| formula | symmetry | case | functional | result |
|---|---|---|---|---|
| Sc2InSe4 | Cmcm | - | r2SCAN with the coupling to phonons | Sommerfeld constant from r2SCAN with any spin-orbit coupling correction included 6.68 mJ/(mol K²) |
| CaY2Se3 | P-3m1 | - | r2SCAN with the coupling to phonons | Sommerfeld constant from r2SCAN with any spin-orbit coupling correction included 7.23 mJ/(mol K²) |
| trigonal intermetallic Sc3MgZr4Tc16 | P3m1, #156 | spin-orbit: if heavy | r2SCAN with the coupling to phonons | Sommerfeld constant from r2SCAN with any spin-orbit coupling correction included 143.97 mJ/(mol K²) |
| cubic magnesium rhodium palladium arsenide Mg4RhPd6As6 | Im-3m, #229 | spin-orbit: if heavy | r2SCAN with the coupling to phonons | Sommerfeld constant from r2SCAN with any spin-orbit coupling correction included 20.99 mJ/(mol K²) |
| monoclinic intermetallic K3Ag | C2/m, #12 | spin-orbit: if heavy | r2SCAN with the coupling to phonons | Sommerfeld constant from r2SCAN with any spin-orbit coupling correction included 6.44 mJ/(mol K²) |
| orthorhombic hafnium zirconium nitride HfZr2N | Cmc21, #36 | - | Eliashberg theory (on r2SCAN's linear response, with PBEsol's spin-orbit correction) | Sommerfeld constant from r2SCAN with any spin-orbit coupling correction included 7.20 mJ/(mol K²); anisotropic Eliashberg Tc (r2SCAN, with any spin-orbit correction) 0.0 K; λ 0.32; isotropic Migdal–Eliashberg critical temperature 0.0 K; λ⟨ω²⟩ (r2SCAN, with any SOC correction) 228 meV²; ω_log (r2SCAN, with any SOC correction) 20.0 meV |